Calculated properties

HSE06 gives Ca8Ga12O25(O2) in Cmm2 a magnetic moment of 0.00 μB per atom.

r2SCAN predicts that ScPtP in F-43m, no. 216 has a bulk modulus of 139 GPa.

r2SCAN+rVV10 gives KTe4 in P21/c a formation energy of -0.41 eV per atom.

HSE06 gives Mg3MoO6 in R3 a volume of 10.4 Å³ per atom.

r2SCAN gives AlAs in Pbca, no. 61 a density of 3.62 g/cm³, an energy above competing phases of 44 meV/atom and a cohesive energy of 3.81 eV/atom. Experiment gives AlAs (F-43m) a cohesive energy of 3.78 eV per atom. Experiment gives AlAs (zincblende, F-43m) a density of 3.76 g/cm³.

derived from HSE06, and from the study of doping limits (r2SCAN, against HSE06's band edges) gives Zn₆PtO₈ in Fm-3m, no. 225 a span between the two doping limits of 0.83 eV.

r2SCAN gives the (010) surface of SiC in Pnnm, no. 58 a surface energy of 3.21 J/m². In the lab, SiC (hexagonal, P63mc) shows a mean surface energy of 3 J/m².

HSE06 gives MgZn₂BeTe₄ in Pmn2₁, no. 31 a calculated least direct gap of 2.71 eV.

G0W0@r2SCAN (with r2SCAN's spin-orbit coupling added) predicts that Sc₄TeS₅ in C2, no. 5 has a calculated least direct gap by G0W0 with spin-orbit coupling of 2.41 eV and a calculated excess of the least direct gap over the band gap by G0W0 with spin-orbit coupling of 0.19 eV.

r2SCAN gives the (031) surface of Pd5Tl3 in Pmma a surface energy of 0.98 J/m².

DD-r2SCANH with spin-orbit coupling predicts that Ca₂₃HgSb₈(BO₃)₈ in P3, no. 143 has a calculated band gap of 1.47 eV.

r2SCAN predicts that Ti₉Nb₉Zn₁₇Ga₃₇ in C2, no. 5 (no spin) has a density of 7.53 g/cm³, a cohesive energy of 3.53 eV/atom and a states at Fermi level of 0.235 per eV per atom.

HSE06 gives Ba₂HfGeO₆ in Fm-3m, no. 225 a formation energy of -2.85 eV per atom.

r2SCAN+rVV10 predicts that V₂O₅ in C2/m, no. 12 has an electron self-trapping energy of 0.32 eV and a depth of the self-trapped electron's level of 0.84 eV.

r2SCAN predicts that the (011) surface of YHO in Pnma, no. 62 has a surface energy of 0.81 J/m².

G0W0@r2SCAN predicts that Na₂SO₄ in P6₂22, no. 180 has a calculated band gap by G0W0 of 8.49 eV.